Formula & Space group & Case & Theory & Remark & Result \\
\hline
Al$_3$Ru$_2$ & I4/mmm, No. 139 & carbon trapped by the ruthenium vacancy, C coordinated by 4 Ru and 1 Al, one Al displaced from its lattice site onto the Ru sublattice & RPBE on rescaled r2SCAN geometries & not checked against measurements & vacancy trapping energy of interstitial carbon neglecting zero-point energy (positive when trapping is favorable) 0.42 eV; energy released when the vacancy captures an interstitial C atom (positive if exothermic, with r²SCAN zero-point correction) 0.44 eV \\
TaB2 & P6/mmm & C trapped at a vacancy of Ta, C next to 3 B, host B displaced off the lattice sites & PBEsol on rescaled r2SCAN geometries & not checked against measurements; the real crystal is probably full of vacancies, unlike this ideal one & vacancy trapping energy of interstitial carbon neglecting zero-point energy (positive when trapping is favorable) 1.23 eV; energy released when the vacancy captures an interstitial C atom (positive if exothermic, with r²SCAN zero-point correction) 1.23 eV \\
Ta$_4$N$_3$ & I4/mmm, No. 139 & carbon trapped by the nitrogen vacancy, minimum-energy V_N site, C neighbors: 6 Ta & DFT-r2SCAN & not checked against measurements & vacancy trapping energy of interstitial carbon neglecting zero-point energy (positive when trapping is favorable) 0.64 eV; E$_{bind}$(C_i–vacancy) incl. ZPE (attraction positive) 0.62 eV \\
molybdenum mononitride & Pnma, No. 62 & carbon trapped by the molybdenum vacancy, 1 N neighboring C, with off-lattice displacement of host N & r2SCAN+rVV10 on rescaled r2SCAN geometries & not checked against measurements & vacancy trapping energy of interstitial carbon neglecting zero-point energy (positive when trapping is favorable) 0.85 eV; energy released when the vacancy captures an interstitial C atom (positive if exothermic, with r²SCAN zero-point correction) 0.83 eV \\